Task: estimate the r2SCAN meta-GGA result for Hf3Pd3Sb4 (hafnium palladium antimonide) in #220.
Answer: Sb quadrupolar coupling constant CQ (absolute value) 162 MHz and highest NQR transition frequency for Sb 48.5 MHz

Task: estimate the r2SCAN meta-GGA result for HfZnGa intermetallic in #194.
Answer: Zn quadrupolar coupling constant CQ (absolute value) 8.41 MHz, highest NQR transition frequency for Zn 2.52 MHz, zz component of the Ga electric-field-gradient tensor in its principal axis system 3.93 ×10²¹ V/m², η of the EFG at Ga 0.00, Ga quadrupolar coupling constant CQ (absolute value) 16.3 MHz and highest NQR transition frequency for Ga 8.13 MHz

Q: What does r2SCAN meta-GGA give for CaMgSn intermetallic in #129?
A: The Mg quadrupolar coupling constant CQ (absolute value) is 1.36 MHz, the highest NQR transition frequency for Mg is 0.408 MHz, the zz component of the Sn electric-field-gradient tensor in its principal axis system is 5.54 ×10²¹ V/m² and the η of the EFG at Sn is 0.00.

Task: estimate the r2SCAN+U result for LaCoF7 (lanthanum cobalt fluoride) in #14.
Answer: Co quadrupolar coupling constant CQ (absolute value) 139 MHz and highest NQR transition frequency for Co 29.4 MHz

Task: estimate the r2SCAN meta-GGA result for MnTiVSe2S2 in Cm.
Answer: Ti quadrupolar coupling constant CQ (absolute value) 15.4 MHz, highest NQR transition frequency for Ti 3.30 MHz, zz component of the V electric-field-gradient tensor in its principal axis system -1.53 ×10²¹ V/m², η of the EFG at V 0.60, V quadrupolar coupling constant CQ (absolute value) 1.93 MHz and highest NQR transition frequency for V 0.398 MHz

Q: What does r2SCAN meta-GGA give for Ba2RuO2Se2 in C2/m?
A: The Ru quadrupolar coupling constant CQ (absolute value) is 69.0 MHz, the highest NQR transition frequency for Ru is 20.5 MHz, the zz component of the O electric-field-gradient tensor in its principal axis system is 4.16 ×10²¹ V/m², the η of the EFG at O is 0.28, the O quadrupolar coupling constant CQ (absolute value) is 2.58 MHz and the highest NQR transition frequency for O is 0.761 MHz.

Q: What does r2SCAN meta-GGA give for Mn2Pt9Bi intermetallic in #123?
A: The Bi quadrupolar coupling constant CQ (absolute value) is 188 MHz and the highest NQR transition frequency for Bi is 31.3 MHz.

Task: estimate the r2SCAN meta-GGA result for Mg2Hf3Zn2 intermetallic in #65.
Answer: Zn quadrupolar coupling constant CQ (absolute value) 4.45 MHz and highest NQR transition frequency for Zn 1.33 MHz

Q: What does r2SCAN+rVV10 give for C7H14N4OS in #2?
A: The S quadrupolar coupling constant CQ (absolute value) is 34.6 MHz and the highest NQR transition frequency for S is 18.7 MHz.

Q: What does r2SCAN meta-GGA give for ScGaMoO6 in P42nm?
A: The Ga quadrupolar coupling constant CQ (absolute value) is 10.1 MHz, the highest NQR transition frequency for Ga is 5.32 MHz, the zz component of the Mo electric-field-gradient tensor in its principal axis system is -3.73 ×10²¹ V/m², the η of the EFG at Mo is 0.18, the Mo quadrupolar coupling constant CQ (absolute value) is 1.98 MHz and the highest NQR transition frequency for Mo is 0.591 MHz.

Task: estimate the r2SCAN+rVV10 result for K4CuAgSb2 in C2/m.
Answer: Cu quadrupolar coupling constant CQ (absolute value) 41.1 MHz, highest NQR transition frequency for Cu 20.5 MHz, zz component of the Ag electric-field-gradient tensor in its principal axis system -19.2 ×10²¹ V/m², η of the EFG at Ag 0.10, zz component of the Sb electric-field-gradient tensor in its principal axis system 7.97 ×10²¹ V/m² and η of the EFG at Sb 0.39

Q: What does r2SCAN meta-GGA give for Ca2MgGa3Al4 intermetallic in #115?
A: The Mg quadrupolar coupling constant CQ (absolute value) is 6.99 MHz and the highest NQR transition frequency for Mg is 2.10 MHz.

Q: What does r2SCAN+rVV10 give for BaMgCdBr6 in P-31c?
A: The Br quadrupolar coupling constant CQ (absolute value) is 106 MHz and the highest NQR transition frequency for Br is 54.0 MHz.

Q: What does r2SCAN meta-GGA give for ScZr4N (scandium zirconium nitride) in #15?
A: The N quadrupolar coupling constant CQ (absolute value) is 0.282 MHz and the highest NQR transition frequency for N is 0.244 MHz.

Task: estimate the r2SCAN+rVV10 result for Ba2Pd5Sb4 (barium palladium antimonide) in #69.
Answer: Sb quadrupolar coupling constant CQ (absolute value) 131 MHz and highest NQR transition frequency for Sb 35.3 MHz

Task: estimate the r2SCAN+rVV10 result for PbSeCl in #12.
Answer: Cl quadrupolar coupling constant CQ (absolute value) 7.11 MHz and highest NQR transition frequency for Cl 3.84 MHz

Q: What does r2SCAN+U give for MnCrTi(PO4)3 in R3c?
A: The Cr quadrupolar coupling constant CQ (absolute value) is 2.39 MHz, the highest NQR transition frequency for Cr is 1.19 MHz, the zz component of the Ti electric-field-gradient tensor in its principal axis system is 0.27 ×10²¹ V/m², the η of the EFG at Ti is 0.00, the Ti quadrupolar coupling constant CQ (absolute value) is 1.59 MHz and the highest NQR transition frequency for Ti is 0.341 MHz.

Q: What does r2SCAN meta-GGA give for SrRh6Sb3As in #187?
A: The Sb quadrupolar coupling constant CQ (absolute value) is 146 MHz, the highest NQR transition frequency for Sb is 39.8 MHz, the zz component of the As electric-field-gradient tensor in its principal axis system is -1.61 ×10²¹ V/m², the η of the EFG at As is 0.00, the As quadrupolar coupling constant CQ (absolute value) is 12.1 MHz and the highest NQR transition frequency for As is 6.04 MHz.

Task: estimate the r2SCAN+rVV10 result for RbLiBi2Se4 (rubidium lithium bismuth selenide) in #63.
Answer: Li quadrupolar coupling constant CQ (absolute value) 0.080 MHz, highest NQR transition frequency for Li 0.044 MHz, zz component of the Bi electric-field-gradient tensor in its principal axis system 2.30 ×10²¹ V/m², η of the EFG at Bi 0.25, Bi quadrupolar coupling constant CQ (absolute value) 23.5 MHz and highest NQR transition frequency for Bi 3.89 MHz

Task: estimate the r2SCAN meta-GGA result for CsAu3Ga2 intermetallic in #62.
Answer: Ga quadrupolar coupling constant CQ (absolute value) 11.7 MHz and highest NQR transition frequency for Ga 6.65 MHz

Q: What does r2SCAN meta-GGA give for Rb2Ca(CO3)2 in #166?
A: The Ca quadrupolar coupling constant CQ (absolute value) is 1.19 MHz, the highest NQR transition frequency for Ca is 0.255 MHz, the zz component of the C electric-field-gradient tensor in its principal axis system is 3.06 ×10²¹ V/m², the η of the EFG at C is 0.00, the zz component of the O electric-field-gradient tensor in its principal axis system is -12.5 ×10²¹ V/m² and the η of the EFG at O is 0.99.

Q: What does r2SCAN meta-GGA give for Zr4CuGe (zirconium copper germanide) in #97?
A: The Cu quadrupolar coupling constant CQ (absolute value) is 7.01 MHz, the highest NQR transition frequency for Cu is 3.50 MHz, the zz component of the Ge electric-field-gradient tensor in its principal axis system is 9.17 ×10²¹ V/m², the η of the EFG at Ge is 0.00, the Ge quadrupolar coupling constant CQ (absolute value) is 43.5 MHz and the highest NQR transition frequency for Ge is 7.24 MHz.

Task: estimate the r2SCAN meta-GGA result for Au8In2Ge (gold indium germanide) in #71.
Answer: Ge quadrupolar coupling constant CQ (absolute value) 24.6 MHz and highest NQR transition frequency for Ge 4.10 MHz

Task: estimate the r2SCAN meta-GGA result for CaYZnAl intermetallic in #99.
Answer: Al quadrupolar coupling constant CQ (absolute value) 3.82 MHz and highest NQR transition frequency for Al 1.15 MHz

Task: estimate the r2SCAN meta-GGA result for Ba2CaWN4 (barium calcium tungsten nitride) in #59.
Answer: Ca quadrupolar coupling constant CQ (absolute value) 3.62 MHz, highest NQR transition frequency for Ca 0.768 MHz, zz component of the W electric-field-gradient tensor in its principal axis system -16.2 ×10²¹ V/m² and η of the EFG at W 0.22

Q: What does r2SCAN+U give for MnGaTaO6 (manganese gallium tantalum oxide) in #102?
A: The Ga quadrupolar coupling constant CQ (absolute value) is 6.47 MHz, the highest NQR transition frequency for Ga is 3.29 MHz, the zz component of the Ta electric-field-gradient tensor in its principal axis system is -13.3 ×10²¹ V/m², the η of the EFG at Ta is 0.83, the Ta quadrupolar coupling constant CQ (absolute value) is 1017 MHz and the highest NQR transition frequency for Ta is 202 MHz.

Q: What does r2SCAN meta-GGA give for Ca2NiIr3Ga4 in P-4m2?
A: The Ni quadrupolar coupling constant CQ (absolute value) is 4.32 MHz and the highest NQR transition frequency for Ni is 2.16 MHz.

Q: What does r2SCAN meta-GGA give for HgHfGeO5 in C2/c?
A: The Ge quadrupolar coupling constant CQ (absolute value) is 21.4 MHz and the highest NQR transition frequency for Ge is 3.53 MHz.

Q: What does r2SCAN meta-GGA give for CaRuF5 (calcium ruthenium fluoride) in #14?
A: The Ru quadrupolar coupling constant CQ (absolute value) is 208 MHz and the highest NQR transition frequency for Ru is 62.1 MHz.

Q: What does r2SCAN+rVV10 give for Rb3Li3As2 in R-3m?
A: The As quadrupolar coupling constant CQ (absolute value) is 6.77 MHz and the highest NQR transition frequency for As is 3.38 MHz.

Q: What does r2SCAN+rVV10 give for TlAgHfSe2S in #11?
A: The Hf quadrupolar coupling constant CQ (absolute value) is 722 MHz, the highest NQR transition frequency for Hf is 145 MHz, the zz component of the S electric-field-gradient tensor in its principal axis system is -1.44 ×10²¹ V/m², the η of the EFG at S is 0.71, the S quadrupolar coupling constant CQ (absolute value) is 2.41 MHz and the highest NQR transition frequency for S is 1.30 MHz.

Task: estimate the r2SCAN meta-GGA result for ScNiRuZn in Pmmm.
Answer: Ni quadrupolar coupling constant CQ (absolute value) 12.5 MHz, highest NQR transition frequency for Ni 6.55 MHz, zz component of the Ru electric-field-gradient tensor in its principal axis system 6.37 ×10²¹ V/m², η of the EFG at Ru 1, Ru quadrupolar coupling constant CQ (absolute value) 70.8 MHz and highest NQR transition frequency for Ru 18.7 MHz